In experiments on unstrained Mn2 Nd1 Si2 (ThCr2Si2 type, I4/mmm), the saturation moment per atom is 1.03 μB (powder, 4.2 K, at 20 kOe, Faraday method). When Mn2 Nd1 Si2 (I4/mmm) (-1% axial strain in the [001] direction) is calculated with r²SCAN, the net moment is 1.47 μB per atom.